Within r²SCANh, BiCoO(AsO<sub>4</sub>) (P-1) is found to have a calculated band gap of 3.50 eV.
Within G0W0 with spin-orbit coupling, ScInS<sub>3</sub> (scandium indium sulfide) (Cmc2<sub>1</sub>) is found to have a calculated band gap of 3.32 eV.